Simulation summary

With DFT-HSE06, we obtain for the (111) facet of monoclinic CaGa$_4$O$_7$ in C2/c, No. 15 (Ca termination above Ga, from the bulk band edges) an E$_{vac}$ − E$_{CBM}$ of 3.4 eV.
Calculations on the (112) surface of MgBeSn2P4 in I-4 (ending in P (out of 3 P) over P, from the bulk band edges) with DFT-r2SCAN yield an E$_{vac}$ − E$_{CBM}$ of 4.0 eV.
Calculations on the (110) surface of MgCdGe2P4 in I-4 (ending in P over CdGe, from the bulk band edges) with DFT-r2SCAN yield an E$_{vac}$ − E$_{CBM}$ of 3.9 eV.
With DFT-HSE06, we obtain for the (010) surface of NaHF2 in Pnnm (ending in F over NaH, from the bulk band edges) an E$_{vac}$ − E$_{CBM}$ of 0.8 eV.
Calculations on the (110) surface of Mg2NiTa2O8 in C2/c (ending in O over O, from the bulk band edges) with r2SCAN+U yield an E$_{vac}$ − E$_{CBM}$ of 3.3 eV.
Calculations on the (112) surface of Ag2MgSnS4 in I-4 (ending in half a plane of S over Ag2MgSn, from the bulk band edges) with DFT-r2SCAN yield an E$_{vac}$ − E$_{CBM}$ of 5.8 eV.
With DFT-HSE06, we obtain for the (100) facet of orthorhombic C$_3$H$_6$MnN$_4$O$_4$ in Pca2$_1$, No. 29 (a half-occupied layer of H termination above O, from the bulk band edges) an E$_{vac}$ − E$_{CBM}$ of 1.4 eV.
With DFT-HSE06, we obtain for the (101) facet of chalcopyrite silver aluminum diselenide (Se termination above Al, from the bulk band edges) an E$_{vac}$ − E$_{CBM}$ of 4.2 eV.
With r2SCAN+U, we obtain for the (100) facet of orthorhombic Sr$_2$VO$_4$ (O termination above Sr, SrO, SrO, VO, O, O, VO, SrO, SrO, Sr, O and SrO$_2$, from the bulk band edges) (remark: The ionisation energy lies outside the usual range, so it may be wrong) an E$_{vac}$ − E$_{CBM}$ of 0.6 eV.
With DFT-HSE06, we obtain for the (110) facet of orthorhombic La$_3$BiSe$_6$ in Cmc2$_1$, No. 36 (Se termination above La, from the bulk band edges) an E$_{vac}$ − E$_{CBM}$ of 3.6 eV.
With DFT-HSE06, we obtain for the (001) facet of monoclinic titanium(IV) oxysulfate (TiO(SO$_4$)) in C2/c, No. 15 (O termination above 3 O, from the bulk band edges) an E$_{vac}$ − E$_{CBM}$ of 6.2 eV.
Calculations on the (011) facet of orthorhombic Pr$_4$N$_2$Te$_3$ in Pnma, No. 62 (Te termination above Pr, from the bulk band edges) with DFT-HSE06 (remark: 4f levels left out) yield an E$_{vac}$ − E$_{CBM}$ of 3.5 eV.
Calculations on the (10$\bar{1}$) facet of monoclinic BaSr$_5$Te$_6$ in C2/m, No. 12 (BaSr$_5$Te$_6$ termination above BaSr$_5$Te$_6$, from the bulk band edges) with DFT-HSE06 yield an E$_{vac}$ − E$_{CBM}$ of 2.4 eV.
With DFT-HSE06, we obtain for the ($\bar{1}$21) facet of triclinic Cs(C$_2$HO$_4$)(C$_2$H$_2$O$_4$)·2H$_2$O in P$\bar{1}$, No. 2 (O termination above O and H, from the bulk band edges) an E$_{vac}$ − E$_{CBM}$ of 2.9 eV.
With DFT-HSE06, we obtain for the (12$\bar{1}$) facet of monoclinic MnAl$_2$Se$_2$S$_2$ in C2, No. 5 (MnAl$_2$Se$_2$S$_2$ termination above MnAl$_2$Se$_2$S$_2$, from the bulk band edges) an E$_{vac}$ − E$_{CBM}$ of 3.6 eV.
With DFT-HSE06, we obtain for the (010) facet of triclinic Ho$_2$Zn(SO$_4$)$_2$(TeO$_3$)$_2$ in P$\bar{1}$, No. 2 (O termination above O and OTe, from the bulk band edges) (remark: 4f levels left out) an E$_{vac}$ − E$_{CBM}$ of 2.6 eV.
With DFT-HSE06, we obtain for the (10$\bar{1}$4) facet of rhombohedral AgRuF$_6$ in R$\bar{3}$, No. 148 (F termination above F, from the bulk band edges) an E$_{vac}$ − E$_{CBM}$ of 6.7 eV.
With DFT-HSE06, we obtain for the (10-1) surface of As5Te7I in Cm (ending in Te over Te and Te, from the bulk band edges) an E$_{vac}$ − E$_{CBM}$ of 4.4 eV.
With r2SCAN+rVV10, we obtain for the (111) facet of vacancy-ordered double perovskite rubidium hexaiodoplatinate(IV) (RbI$_3$ termination above Pt, from the bulk band edges) an E$_{vac}$ − E$_{CBM}$ of 5.2 eV.
With DFT-HSE06, we obtain for the (011) facet of monoclinic InSbS$_4$ in P2/m, No. 10 (a half-occupied layer of Sb termination above 2 S, from the bulk band edges) an E$_{vac}$ − E$_{CBM}$ of 5.1 eV.
Calculations on the (01$\bar{1}$) facet of triclinic C$_{10}$H$_{12}$CdN$_4$O$_4$ in P$\bar{1}$, No. 2 (H termination above N, H, H, CNH (out of CONH), C, H, 2 C (out of C$_3$O), 2 H, C$_3$O, CON (out of CONH), H and N, from the bulk band edges) with r2SCAN+rVV10 yield an E$_{vac}$ − E$_{CBM}$ of 1.3 eV.
Calculations on the (10$\bar{1}$1) facet of rhombohedral Ba$_3$V$_2$Se$_8$ in R$\bar{3}$m, No. 166 (a half-occupied layer of Ba termination above BaSe, from the bulk band edges) with DFT-HSE06 yield an E$_{vac}$ − E$_{CBM}$ of 3.0 eV.
With DFT-HSE06, we obtain for the (100) surface of Ba2V2Te2O11 in P21/m (ending in O (out of VO) over O, V (out of VO) and O, from the bulk band edges) an E$_{vac}$ − E$_{CBM}$ of 4.2 eV.
With r2SCAN+U+rVV10, we obtain for the (011) facet of monoclinic C$_4$H$_{12}$N$_2$O$_{10}$P$_2$V$_2$ in P2$_1$/c, No. 14 (O termination above H, from the bulk band edges) an E$_{vac}$ − E$_{CBM}$ of 3.5 eV.